DFT results

FeTi2S2Se2 in C2/m, (001) face, 10.5 Å film | DFT-PBEsol (remark: doubtful) | WF 4.81 eV